[hybrid DFT (HSE06)] rhombohedral Bi1 Cl6 In1 Rb2 (R3): calculated band gap = 3.0 eV
[r²SCAN+rVV10] cubic Al12 V1 (Im-3), (001) facet, d_slab = 3.8 Å: density of states within about 0.2 eV of the Fermi level = 0.398 states/eV per atom, largest spin moment on one atom = 2.474 μB
[r²SCAN-L] tetragonal Hf1 N3 Y2 (I4/mmm): density of states within about 0.4 eV of the Fermi level = 0.182 states/eV per atom
[rSCAN] orthorhombic Ge1 In2 Mg3 Pd2 Ru1 (Amm2): density of states within about 0.4 eV of the Fermi level = 0.366 states/eV per atom
[DFT (r2SCAN)] orthorhombic Fe5 Ir1 (Cmmm): lattice constant a = 4.121 Å, lattice constant b = 8.756 Å, lattice constant c = 4.106 Å, density = 10.57 g/cm³, mean distance to the nearest neighbour = 2.505 Å, shortest distance between two atoms = 2.491 Å
[SG4] monoclinic N2 Se2 Sr5 (C2/m): mean electron effective mass = 0.22 electron masses
[DFT (PBEsol)] monoclinic Mo2 Si6 Ta1 (C2/m), (001) facet, d_slab = 9.0 Å: density of states within about 0.2 eV of the Fermi level = 0.542 states/eV per atom
[DFT (r2SCAN)] tetragonal Hf1 Mn2 P2 (I4/mmm), (100) facet, d_slab = 3.8 Å: net magnetic moment = 1.4 μB per atom
[r²SCAN+D3(BJ)] orthorhombic Ge1 Te4 Ti1 (Cmc21), two-dimensional (2D) nanosheet, 1 monolayer: cleavage energy = 0.4 J/m²
[DFT (r2SCAN)] 2H-CuAlO2 (P63/mmc), Pt substituting for Al, 12.5% Pt: calculated widest gap near the Fermi level = 1.298 eV, calculated gap between filled and empty levels = 0.000 eV
[mBEEF] Pb6SSe2Te3 (P1), As substituting for Te (site 2 of 3), 1 in 6: calculated widest gap near the Fermi level = 0.540 eV, calculated gap between filled and empty levels = 0.000 eV
[rVV10] monoclinic Mo4 S1 Se2 Te5 (Cm), As atom occupying a Se lattice site (AsSe) (site 2 of 2), substituted fraction x = 1/4: calculated gap between filled and empty levels = 0.000 eV
[r²SCAN-L] monoclinic C7 Hf3 Nb3 Ti1 (Cm), neutral C interstitial (C(i)), 42-atom simulation cell, with respect to the elemental phases (remark: doubtful: it includes the strain energy of another functional's geometry): formation energy = 3.4 eV
[hybrid DFT (HSE06)] tetragonal Ag3 Y4 Zn1 (P4/mmm), (110) facet, d_slab = 7.5 Å: calculated band gap = 0.0 eV
[SG4] Nb2RhCo2 (P4/mbm): density of states within about 0.4 eV of the Fermi level = 0.892 states/eV per atom
[DFT-LDA] MnZrS3 (P21/m), (001) surface, 14.4 Å film: work function = 5.3 eV
[hybrid DFT (HSE06)] AlB2-type VB2 (P6/mmm), Te atom occupying a B lattice site (Te(B)), dopant: Te, 3.12%: density of states within about 0.4 eV of the Fermi level = 0.330 states/eV per atom
[DFT (PBEsol)] orthorhombic Hg2 Mg1 Se3 (Imm2): lowest optical phonon at the zone centre (negative if imaginary) = 24.23 cm⁻¹
[hybrid DFT (HSE06)] Cs4Cl3Br (Cmmm), S substituting for Cl (site 2 of 2), 1 in 12: calculated widest gap near the Fermi level = 2.665 eV, calculated gap between filled and empty levels = 1.935 eV, net spin moment of the cell = 1 μB, largest spin moment on one atom = 0.906 μB
[hybrid DFT (HSE06)] Ir1 Nb1, (101) thin film, ~9 Å thick, outermost Nb replaced by Mn: calculated band gap = 0.0 eV
[DFT (r2SCAN)] trigonal As3 In8 P5 (P3m1): lattice constant a = 4.221 Å, lattice constant c = 27.74 Å
[DFT (PBEsol)] orthorhombic B4 Co4 Fe3 Ni1 (Cmm2), Zn atom occupying a Fe lattice site (ZnFe) (next to 4 B, 8 Co, 1 Fe and 2 Ni), substituted fraction x = 1/9: density of states within about 0.4 eV of the Fermi level = 0.878 states/eV per atom, spin polarisation near the Fermi level = -33.23 %, net spin moment of the cell = 24.27 μB, largest spin moment on one atom = 1.922 μB
[r²SCAN+rVV10] Zr3Rh2PdAlIn2 (Amm2): calculated band gap = 0.0 eV
[BLYP] rhombohedral Mo1 Pd2 (R-3m), (0001) facet, d_slab = 6.7 Å: density of states within about 0.2 eV of the Fermi level = 1.072 states/eV per atom